First-principles data

* tetragonal Cd$_2$ZrO$_4$ (I4$_1$/amd, #141), Cl-for-O substitution (ClO), 1 out of 16: DFT (PBE) substitution energy 2.18 eV
* (001)-oriented C49-titanium disilicide surface, 5.3 Å thick film: DFT (PBEsol) mean distance to the nearest neighbour 2.482 Å, distance between the film's outermost nuclei 3.758 Å, shortest distance between two atoms 2.379 Å
* (110)-oriented tetragonal LuNaSSe surface (I4$_1$md, #109), 11.9 Å thick film: DFT (PBEsol) electron affinity 2.86 eV
* LiAgTe (F-43m), (110) surface, 9.2 Å film: DFT (PBEsol) ionization potential 4.36 eV
* rhombohedral Pb$_5$Sb (R32, #155): SCAN density of states within about 0.4 eV of the Fermi level 0.525 states/eV per atom
* β-NaS (P63/mmc), P substituting for S, 1 in 16: hybrid DFT (HSE06) calculated widest gap near the Fermi level 1.154 eV, calculated gap between filled and empty levels 0.000 eV, net spin moment of the cell 1 μB, largest spin moment on one atom 0.288 μB
* Ta2NbGe3Si3 (C2), (001) surface, 6.7 Å film: DFT (PBEsol) work function 4.33 eV
* trigonal Ge$_2$SiC (P3m1, #156), neutral Ge antisite on the Si site (GeSi) (next to 4 C), pure-element reservoirs, 32-atom supercell: PET-OMAD-S (machine-learned potential) formation energy 0.64 eV